Simulation summary

formula & case & theory & remark & number of nearest neighbours of F \\
\hline
added fluorine atom in amorphous Ru$_{50}$Ta$_{50}$ & mean over cells, at the most stable site & r²SCAN & a learned potential made the glass & 3.7 \\